Q: What does HSE06 ΔSCF give for an O atom (bonded to 1 H at 0.99 Å, 1 Ga at 2.08 Å, 1 In at 2.27 Å and 1 Hf at 2.33 Å; bonded to the added H; 2.0 Å into the amorphous In3GaZn2O8 from the interface) at N on O's site with added H (charge +3; spin moment 1 μB; 1.8 Å into the amorphous In3GaZn2O8 from the interface) in a stack of non-crystalline HfO₂ layer over a non-crystalline In₃GaZn₂O₈ underlayer (remark: atoms' shifts narrowly missed their lab check; one small model of the interface; the mean of any spin-split line; includes a wider rearrangement of the stack; atoms move off their sites; a lower structure may be missing)?
A: The O 1s binding energy shift relative to the average inside the defect-free amorphous In₃GaZn₂O₈ is 2.09 eV.

Task: estimate the LAK ΔSCF on r2SCAN geometries result for an O atom (bonded to 2 Al at 1.75 to 1.83 Å and 1 Mo at 2.17 Å; bonded to the added Mo; 3.7 Å into the amorphous Al2O3 from the electrode's outer plane) at Mo on Al's site (1.9 Å into the amorphous Al2O3 from the electrode's outer plane) in a stack of sandwich of non-crystalline Al₂O₃ between molybdenum (110) slabs enriched in oxygen by 6.2 atoms per nm² (remark: atoms' shifts narrowly missed their lab check; one small model of the interface; the stack has a lower, rebuilt form; includes a wider rearrangement of the stack).
Answer: O 1s binding energy shift with respect to the same atom without the defect -1.21 eV

Q: What does r2SCAN ΔSCF on r2SCAN+rVV10 geometries give for an O atom (bonded to C and Si, and to Si of the surface) of intact adsorbed SiMe3(OMe) on clean Si-Co-Si trilayer-terminated CoSi₂(111) (coverage = 0.91/nm2) (remark: not checked against measurements)?
A: The core-level O 1s binding-energy shift (relative to O bonded to C and Si in gaseous SiMe3(OMe), after adding the adsorbate-free surface's work function) is 0.83 eV, the initial-state part of the O 1s shift (relative to O bonded to C and Si in gaseous SiMe3(OMe), after adding the adsorbate-free surface's work function) is 3.56 eV and the final-state (screening) part of the O 1s shift (relative to O bonded to C and Si in gaseous SiMe3(OMe), after adding the adsorbate-free surface's work function) is -2.73 eV.

Q: What does r2SCAN ΔSCF on HSE06 geometries give for an O atom (bonded to 2 Al at 1.75 to 1.78 Å and 1 Zn at 1.97 Å; 0.2 Å into the amorphous InGaZn4O7 from the interface) in a stack of non-crystalline Al₂O₃ layer over a non-crystalline InGaZn₄O₇ underlayer (remark: atoms' shifts narrowly missed their lab check; one small model of the interface)?
A: The ΔBE(O 1s) vs. the amorphous InGaZn₄O₇ interior mean is 0.39 eV.

Q: What does HSE06 ΔSCF give for an O atom (bonded to 1 Zn at 1.86 Å and 2 Ga at 1.87 to 1.89 Å; 1.8 Å into the amorphous InGaZnO4 from the interface) in a stack of amorphous SiO₂ on an amorphous InGaZnO₄ substrate (structural model 2) (remark: atoms' shifts narrowly missed their lab check; one small model of the interface)?
A: The ΔBE(O 1s) vs. the amorphous InGaZnO₄ interior mean is 0.70 eV.

Q: What does HSE06 ΔSCF on r2SCAN geometries give for an O atom (neighbours In at 2.13 Å (which has 6 O), In at 2.17 Å (5 O), In at 2.18 Å (5 O), In at 2.24 Å (5 O)) in amorphous In-Zn-O with In:Zn = 2:1 (undefected host, quenched structure no. 2) (remark: not checked against measurements; a learned potential made the glass)?
A: The O 1s core-level shift (CLS) from the mean O binding energy in the pristine film is -0.09 eV.

Task: estimate the LAK ΔSCF on r2SCAN geometries result for an O atom (of a hydroxyl; neighbours In at 2.24 Å (which has 6 O), In at 2.28 Å (5 O), In at 2.29 Å (6 O); H at 0.976 Å; 0.98 Å from the defect) at interstitial H (charge -1; as a hydroxyl; nearest metals In at 2.6 Å, In at 2.7 Å, Ga at 2.8 Å, In at 2.8 Å and In at 3.0 Å) in amorphous In-Ga-O with In:Ga = 1:1 (remark: a learned potential made the glass; the structure isn't a minimum in HSE06; metals trap two of the electrons, and in HSE06 such forms are almost never as stable as charge +1; includes a lasting rearrangement of the glass; without the cell's charged background, about 0.2 eV higher per unit of positive charge).
Answer: O 1s core-level shift (CLS) from the mean O binding energy in the pristine film 1.69 eV

Task: estimate the HSE06 ΔSCF on r2SCAN geometries result for an O atom (neighbours Zn at 1.91 Å (which has 4 O), Zn at 1.98 Å (4 O), Zn at 1.99 Å (4 O); 3.39 Å from the defect) at an O vacancy holding one H (charge -1; as H on metal; the missing O was bonded to 1 In and 2 Zn; nearest metals Zn at 1.9 Å, Zn at 1.9 Å, In at 2.5 Å, Zn at 3.0 Å and Ga at 3.1 Å) in amorphous mixed oxide of indium, gallium and zinc in the atomic proportions 1:1:4 (remark: not checked against measurements; a learned potential made the glass; metals trap two of the electrons, and in HSE06 such forms are almost never as stable as charge +1; includes a lasting rearrangement of the glass; without the cell's charged background, about 0.2 eV higher per unit of positive charge).
Answer: O 1s core-level shift (CLS) from the mean O binding energy in the pristine film -0.86 eV

Q: What does LAK ΔSCF on r2SCAN geometries give for an O atom (neighbours Ga at 1.83 Å (which has 3 O), Zn at 1.99 Å (3 O), In at 2.13 Å (5 O); 2.75 Å from the defect) at an O vacancy holding one H (charge -1; as H on metal; the missing O was bonded to 1 In, 2 Ga and 1 Zn; nearest metals Ga at 1.9 Å, Ga at 2.2 Å, In at 2.3 Å, Ga at 2.9 Å and Zn at 3.0 Å) in low-density amorphous InGaZnO₄ (4.75 g/cm³) (remark: not checked against measurements; a learned potential made the glass; metals trap two of the electrons, and in HSE06 such forms are almost never as stable as charge +1; without the cell's charged background, about 0.2 eV higher per unit of positive charge)?
A: The O 1s core-level shift (CLS) from the mean O binding energy in the pristine film is -0.61 eV.

Q: What does r2SCAN ΔSCF give for an O atom (neighbours Ga at 1.84 Å (which has 4 O), In at 2.08 Å (5 O), In at 2.14 Å (5 O), Zn at 2.32 Å (5 O); 2.85 Å from the defect) at an O vacancy holding two H (charge 0; as two H on metals; the missing O was bonded to 2 In, 1 Ga and 1 Zn; nearest metals Ga at 2.0 Å, In at 2.4 Å, Zn at 2.4 Å, In at 2.5 Å and In at 3.2 Å) in amorphous mixed oxide of indium, gallium and zinc in the atomic proportions 4:1:1 (remark: not checked against measurements; a learned potential made the glass)?
A: The O 1s core-level shift (CLS) from the mean O binding energy in the pristine film is 0.76 eV.

Task: estimate the r2SCAN ΔSCF on HSE06 geometries result for an O atom (bonded to 3 In at 2.07 to 2.34 Å and 1 Hf at 2.23 Å; 0.9 Å into the amorphous In2O3 from the interface) in a stack of non-crystalline HfO₂ layer over a non-crystalline In₂O₃ underlayer (remark: atoms' shifts narrowly missed their lab check; one small model of the interface).
Answer: ΔBE(O 1s) vs. the amorphous In₂O₃ interior mean 0.05 eV

Q: What does RPBE ΔSCF on r2SCAN+rVV10 geometries give for an O atom (in HO4Ru; bonded to H and Ru) of reacted RuO4 (turned into HO4Ru (with H from the slab, on Ru)) on Ru(0001) slab with H adatoms in threefold fcc sites at full monolayer coverage (coverage = 0.99/nm2) (remark: not checked against measurements; other products may be lower)?
A: The O 1s XPS chemical shift referenced to O bonded to Ru in the free RuO₄ molecule after addition of the adsorbate-free surface's work function is -3.68 eV.

Q: What does r2SCAN ΔSCF on r2SCAN+rVV10 geometries give for an O atom (in CH2O; bonded to C, and to Al of the surface) of reacted HCHO (turned into CH3O2 (with OH from the slab, on Al)) on amorphous Al₂O₃ surface at a coverage of 7.2 OH per nm² (coverage = 0.90/nm2) (remark: not checked against measurements; one small patch, and a learned potential made the glass; the surface is metastable, as it has a lower form; other products may be lower)?
A: The O 1s core-electron binding energy shift (ΔCEBE) relative to O bound to C in an isolated HCHO molecule is -3.10 eV, the O 1s BE shift, initial-state part (reference: O bonded to C in gas-phase HCHO) is -1.50 eV and the final-state contribution to the O 1s core-level shift relative to O bonded to C in gas-phase HCHO is -1.60 eV.

Task: estimate the PBEsol ΔSCF on r2SCAN geometries result for Ti-site Mg in anatase (titanium dioxide) (charge 0, atom: O with 1 O at 1.51 Å and 2 Ti at 1.96 to 2.03 Å, 2.5 Å from the defect) (remark: such values missed their lab check; metastable, as the same atoms form a lower defect; less sure, as charge may have moved towards the hole).
Answer: O 1s core-level shift relative to the perfect crystal 2.35 eV

Q: What does r2SCAN ΔSCF give for the complex formed by Si-site As and O-site S in α-quartz silica (charge +1, atom: O with 1 Si at 1.68 Å and 1 As at 1.69 Å, 1.7 Å from the defect) (remark: such values missed their lab check)?
A: The O 1s core-level shift relative to the perfect crystal is 1.70 eV, the O 1s BE shift due to initial-state effects, relative to the perfect lattice is 2.36 eV and the core-hole screening component of the oxygen 1s XPS chemical shift vs. the defect-free crystal is -0.66 eV.

Q: What does HSE06 ΔSCF give for an O atom (bonded to 2 Si at 1.68 Å with an angle of 145°; 3.7 Å from the defect's centre; 2.7 Å into the amorphous Si4O5N2 from the interface) at interstitial H (charge +1; 4.9 Å into the amorphous Si4O5N2 from the interface) in a stack of Si₄O₅N₂/Si(001) (remark: atoms' shifts narrowly missed their lab check; one small model of the interface)?
A: The O 1s binding energy shift relative to the average inside the defect-free amorphous Si₄O₅N₂ is 0.65 eV.